Computed values

Formula; Space group; System; Functional; Power reflection coefficient at 1550 nm [%]; Plasmonic quality factor −ε_1/ε_2 at 1550 nm; Color coordinate L*; a*; CIELAB b*; CIE 1976 a,b chroma
molybdenum silicide (Mo3Si4); I4/mmm; wavelength: 1550, thickness: 10; PBEsol; 46; 0.00; 76; 0.00; 3; 3